## monoclinic P2SeTe2 [C2/m]
DFT (LDA) results
volume: 23.4 Å³/atom

## tetragonal AuLa2Sc [P4mm]
DFT (LDA) results
calculated band gap: 0.00 eV

## tetragonal SSeZn2 [P-4m2], at 3 gigapascals
Stillinger-Weber (force field) results
remark: without LO-TO splitting
highest zone-center phonon frequency: 469 cm-1

## 1T-silicon ditelluride, under uniaxial strain of +2% in the [11-20] direction
HSE06+D3(BJ) results
remark: without LO-TO splitting
highest zone-center phonon frequency: 359 cm-1

## monoclinic Si3Sn [Cm], cell parameters taken from GeSi3
DFT (r2SCAN) results
lowest optical phonon at the zone centre (negative if imaginary): 43.15 cm⁻¹

## orthorhombic Ga2SSe2 [Imm2]
PBEsol+D3 results
hole mass (harmonic mean over directions): 1.086 m_e

## rhombohedral F3MoNa3O3 [R3], (0001) in-plane biaxial strain of -1.5%
PET-OMat-S (machine-learned potential) results
energy relative to the unstrained cell: 1.797 meV/atom
mean in-plane stress, positive in tension: -1.379 GPa

## monoclinic Br2H4O2V [C2/m]
DFT (PBEsol) results
remark: not the ground state
net magnetic moment: 0.33 μB/atom

## tetragonal AlAs5Ga2In2 [I-4m2]
hybrid DFT (HSE06) results
calculated band gap: 1.07 eV

## tetragonal CoNbTi4 [P4/mmm]
mBEEF results
remark: doubtful: it includes the strain energy of another functional's geometry
formation energy: -0.11 eV/atom

## HfSeTe [P3m1], at 1.5 GPa
optB88-vdW results
remark: without LO-TO splitting
highest zone-center phonon frequency: 195 cm-1

## rhombohedral LuN2Zr [R-3m]
MACE-MPA-0 (machine-learned potential) results
lowest optical phonon at the zone centre (negative if imaginary): 122.7 cm⁻¹

## tetragonal V3Zn [P4/mmm]
DFT (r2SCAN) results
density: 6.769 g/cm³
mean distance to the nearest neighbour: 2.567 Å
lattice constant a: 3.042 Å
lattice constant c: 5.786 Å
mean distance from the Zn site to its 14 nearest neighbours: 2.794 Å

## trigonal SSn6Te5 [P-3m1], at 1 gigapascals
SG4 results
calculated band gap: 0.00 eV

## orthorhombic titanium disulphide [Pca2_1]
rMS-RPBEl results
formation energy: -1.02 eV/atom
experiment: TiS2 (hexagonal, P-3m1): formation enthalpy = -407.1 kJ/mol (298 K)

## rhombohedral CrLiSe2 [R3m]
hybrid DFT (HSE06) results
hole mass (harmonic mean over directions): 0.539 m_e
shear modulus (Hill average): 16.59 GPa
Young's modulus (Hill average): 45.08 GPa
elastic constant C11: 112.0 GPa
elastic constant C12: 30.93 GPa
elastic constant C13: 22.06 GPa

## orthorhombic BrCs2I3Sn [Immm]
r2SCAN+D3(BJ)-ATM results
formation energy: -1.54 eV/atom

## cubic CuLiMgSn [F-43m]
PET-OMAD-S (machine-learned potential) results
lowest optical phonon at the zone centre (negative if imaginary): 123.8 cm⁻¹

## rhombohedral BiCa3H3Sb2Zn3 [R3]
DFT (LDA) results
mean electron effective mass: 0.22 m_e

## tetragonal Hg4MgSe5 [I-4]
DFT (PBEsol) results
shear modulus (Hill average): 14.08 GPa
Young's modulus (Hill average): 38.62 GPa
elastic constant C11: 65.27 GPa
elastic constant C12: 40.33 GPa
elastic constant C13: 45.11 GPa
elastic constant C33: 60.06 GPa

## orthorhombic Cs2PdSe2 [Immm], cell parameters taken from Cs2PdS2
DFT (PBEsol) results
calculated smallest direct gap: 1.459 eV

## Ag2SrGeCl6 [R3]
hybrid DFT (HSE06) results
calculated smallest direct gap: 4.479 eV

## tetragonal Pt2SrZr2 [I4/mmm]
DFT (PBEsol) results
phonon-limited resistivity at 300 K: 19.9 μΩ cm

## monoclinic Mg3STe2 [Cc]
hybrid DFT (HSE06) results
calculated band gap: 3.17 eV

## rhombohedral BeMgSe4Zn2 [R3m]
LAK results
remark: doubtful: it includes the strain energy of another functional's geometry
formation energy: -0.97 eV/atom

## rhombohedral Ge3Si5 [R3m]
hybrid DFT (HSE06) results
formation energy: 0.02 eV/atom

## rhombohedral AuCNb2 [R-3m]
DFT (PBEsol) results
lowest optical phonon at the zone centre (negative if imaginary): 77.66 cm⁻¹

## orthorhombic AgAlTaTi [Pmmm]
DFT (r2SCAN) results
density: 9.094 g/cm³
mean distance to the nearest neighbour: 2.810 Å
lattice constant a: 3.792 Å
lattice constant b: 4.148 Å
lattice constant c: 4.223 Å
mean distance from the Ag site to its 14 nearest neighbours: 3.001 Å

## rock-salt SnAs [Fm-3m], at 4 GPa
DFT (PBEsol) results
volume: 22.2 Å³/atom

## cubic BaMnO6SrTe [F-43m]
TASK results
remark: not the ground state
net magnetic moment: 0.50 μB/atom

## aluminium arsenide
RS-DDH results
calculated smallest direct gap: 2.800 eV
experiment: smallest direct gap = 3.13 eV (Γ point)

## orthorhombic BaCa3Se4 [Cmmm]
DFT (r2SCAN) results
formation energy: -2.29 eV/atom